Calculated properties

When MoO2Br2 adsorbed on amorphous SiO2 with 4.1 OH per 100 Å² of surface (1.45 nm² cell, gas at 10 Pa) is calculated with transition-state theory on optB88-vdW//r2SCAN+rVV10 (remark: not checked against measurements; one patch of a glass that a learned potential made; the slab has a lower form), the log10 of the equilibrium fractional coverage by the intact molecule at 250 °C, ignoring reactions is -4.4.
We ran transition-state theory on ωB97M-V//r2SCAN+rVV10 on WOCl4 adsorbed on amorphous Si3N4 surface with 4.3 NH2 nm⁻² and 4.3 NH nm⁻² (1.16 nm² cell, gas at 10 Pa) (remark: not checked against measurements; includes a surface proton's move; one patch of a glass that a learned potential made; the slab has a lower form) and found that its log10 of the equilibrium fractional coverage by the intact molecule at 250 °C, ignoring reactions is 0.0.
When MoF6 adsorbed on a full inhibitor layer of butanethiol (bound by BuSH → C4H9* + S* + ½ H2; 2.7 per nm²), less one molecule per cell, on clean W(110) surface (1.48 nm² cell, gas at 10 Pa) is calculated with transition-state theory on rev-vdW-DF2//r2SCAN+rVV10 (remark: not checked against measurements; with estimated vibrations), the log10 of the equilibrium fractional coverage by the intact molecule at 400 °C, ignoring reactions is 0.0.